compound & space group & theory & G$_{VRH}$ [GPa] & Hill-averaged Young's modulus [GPa] & VRH Poisson's ratio & longitudinal wave speed c$_L$ in a polycrystal [km/s] & transverse sound velocity v$_t$ of the polycrystalline aggregate [km/s] & Debye temperature from elastic constants [K] \\
\hline
monoclinic AgSi$_2$P$_3$ & Cm & DFT (PBEsol) & 41.27 & 108.1 & 0.310 & 6.346 & 3.329 & 414.7 \\